Calculated properties

We ran r²SCAN on HfC in Fm-3m (on the lattice of TiC) and found that its density of states within about 0.2 eV of the Fermi level is 0.114 states/eV per atom.
We ran r2SCAN+rVV10 on hexagonal GeSb4Te7 in P-3m1 (+6.75% shear strain between [11-20] and [1-100]) and found that its mean distance to the nearest neighbour is 2.973 Å, its shortest distance from Sb to its first shell of neighbours is 2.958 Å and its longest distance from Sb to its first shell of neighbours is 3.191 Å.
When Ga2GeO5 in Cmcm is calculated with HSE06, the computed smallest direct gap is 4.702 eV and the median energy of the optical transitions is 12.15 eV.
We ran r2SCAN+D3(BJ) on GeBrF3 in #36 (external pressure of 3 GPa) and found that its mean electron effective mass is 0.52 electron masses.
We ran MACE-MPA-0 (machine-learned potential) on CoNiCu3Al5 in #99 and found that its volume is 13 Å³ per atom.
We ran optPBE-vdW on K3AsP2 in #15 and found that its volume is 33 Å³ per atom.
We ran HSE06+D3(BJ) on VSnSe3Te in #8 and found that its computed band gap is 0.0 eV.
When As (arsenic) in #136 is calculated with HSE06+D3(BJ), the computed band gap is 0.0 eV. Measurements on As (amorphous) find a band gap of 1.18 eV (300 K).
We ran WC on ordered Mg0.5Cd0.25Hg0.25Te in #82 (-1.5% biaxial strain parallel to (001)) and found that its mean electron effective mass is 0.11 electron masses.
When Y2Li2In in #127 is calculated with GGA-PBEsol, the density is 4.450 g/cm³, the mean distance to the nearest neighbour is 2.725 Å, the lattice constant a is 6.936 Å, the lattice constant c is 4.755 Å and the mean distance from the Li site to its first shell of neighbours is 2.456 Å.
We ran PET-OMat-S (machine-learned potential) on Hf5TaVC3 in #156 (external pressure of 4.5 GPa) and found that its volume is 16 Å³ per atom.
We ran HSE06 on TiP (titanium phosphide) in #225 (using the ScP cell parameters) and found that its density of states within about 0.2 eV of the Fermi level is 0.656 states/eV per atom and its mean Fermi velocity is 5.974 10⁵ m/s.